- CdMgSSe [Pmm2]: HSE calculated bandgap energy 2.63 eV